Computed values

half-Heusler NiMnSb (F4̄3m, #216), substitutional Pd impurity at the Ni site, site fraction 1/8 by GGA-PBEsol -> density of states within about 0.4 eV of the Fermi level 0.305 states/eV per atom, spin polarisation near the Fermi level 64.17 %, net spin moment of the cell 32 μB, largest spin moment on one atom 3.660 μB